formula; case; method; remark; d_Ru-H [Å]; Ru-Ru bond length (min) [Å]; longest Ru–Ru bond length [Å]; surface–adsorbate Ru–Si bond length [Å]
uncovered (0001) face of ruthenium; "surface Ru atom (bonded to H and 9 Ru, and to Si of the adsorbate; 0.1 Å above the adsorbate-free surface's top heavy atom; one of 3 alike) beside reacted SiH3Cl (split into ClSi (on Ru) and 3 × H (on Ru)), coverage 0.99 per nm²"; r2SCAN+rVV10; other products may be lower; 1.79; 2.62; 2.83; 2.34